First-principles data

Task: estimate the r2SCAN+rVV10 result for NaInSe2 in No. 166.
Answer: m_h* along the heaviest direction 4.02 m₀, VB1–VB2 splitting at the VBM 0.67 eV, smallest energy separation to the next band among states near the valence band maximum 0.00 eV and splitting between the spin-up and spin-down valence band maxima 0.00 eV

Task: estimate the r2SCAN result for Cd2Sn3O8 in No. 212.
Answer: m_h* along the heaviest direction 7.01 m₀, VB1–VB2 splitting at the VBM 0.01 eV, smallest energy separation to the next band among states near the valence band maximum 0.00 eV and splitting between the spin-up and spin-down valence band maxima 0.00 eV

Task: estimate the r2SCAN result for Cu3VSe2S2 in Cmm2.
Answer: m_h* along the heaviest direction 0.84 m₀, VB1–VB2 splitting at the VBM 0.02 eV, smallest energy separation to the next band among states near the valence band maximum 0.00 eV and splitting between the spin-up and spin-down valence band maxima 0.00 eV

Q: What does r2SCAN+rVV10 give for Ag2CdSnSeS3 in No. 8?
A: The m_h* along the heaviest direction is 3.13 m₀, the VB1–VB2 splitting at the VBM is 0.06 eV, the smallest energy separation to the next band among states near the valence band maximum is 0.01 eV and the splitting between the spin-up and spin-down valence band maxima is 0.00 eV.

Q: What does r2SCAN give for Cd2Si2AsP3 in C2?
A: The m_h* along the heaviest direction is 0.78 m₀, the VB1–VB2 splitting at the VBM is 0.27 eV, the smallest energy separation to the next band among states near the valence band maximum is 0.22 eV and the splitting between the spin-up and spin-down valence band maxima is 0.00 eV.

Q: What does r2SCAN+rVV10 give for LaY3S6 in No. 11?
A: The m_h* along the heaviest direction is 1.68 m₀, the VB1–VB2 splitting at the VBM is 0.47 eV, the smallest energy separation to the next band among states near the valence band maximum is 0.37 eV and the splitting between the spin-up and spin-down valence band maxima is 0.00 eV.

Q: What does r2SCAN+rVV10 give for Cd4ZnSe5 in R3m?
A: The m_h* along the heaviest direction is 2.85 m₀, the VB1–VB2 splitting at the VBM is 0.00 eV, the smallest energy separation to the next band among states near the valence band maximum is 0.00 eV and the splitting between the spin-up and spin-down valence band maxima is 0.00 eV.